r2SCAN molecular dynamics gives the recoil ejection of ZnCl from the surface of initially bare amorphous InGaZnO4, then modified (O replaced by 2 Cl: 0.9 per nm²) (kick along the outward normal to the group ZnCl as a whole with ligands that it shared with its neighbours, which has 2 Zn-O, 1 Zn-Cl and 1 Cl-Zn bonds to the surface and whose Zn lies 1.37 Å below the highest atom, 1.16 nm² cell at 0 K) (remark: not checked against measurements; a learned potential made the glass) an outward kinetic energy left to the ZnCl once it has escaped (estimated after a recoil of 12.04 eV) of 1.01 eV.